Calculated properties

formula	space group	theory	remark	K/μ	longitudinal elastic wave velocity (v$_{l}$) [km s⁻¹]	shear-wave speed c$_{s}$ [km s⁻¹]	Debye-averaged speed of sound [km s⁻¹]	θ$_{D}$ [K]	minimum lattice thermal conductivity κ$_{min}$ [W/m-K]
Rb$_{4}$Zr$_{6}$CCl$_{18}$	C2/m, monoclinic	r2SCAN+rVV10	-	4.07	2.55	1.10	1.24	123	0.29
MnSnO$_{4}$	I4$_{1}$md, tetragonal	r2SCAN+U	-	2.14	7.59	4.07	4.55	614	1.8
V$_{3}$Fe$_{3}$C	Fd$\bar{3}$m, cubic	r²SCAN	metallic, and in good metals electrons carry most of the heat	1.74	7.03	4.01	4.46	589	1.7
YGaTeO6	P-31c	r²SCAN	-	2.05	6.79	3.69	4.12	532	1.5